First-principles data

With PET-OMat-S (machine-learned potential), we obtain for Cs4PdNiSb4 (C2/m) a modulus of rigidity (Hill average) of 6.17 GPa, a VRH-averaged elastic modulus E of 16.20 GPa, a Poisson's ratio (Hill) of 0.313, a longitudinal sound velocity vl (polycrystalline) of 2.145 km/s, a polycrystalline transverse sound velocity of 1.118 km/s and a Debye temperature ΘD from the average sound velocity of 109.1 K.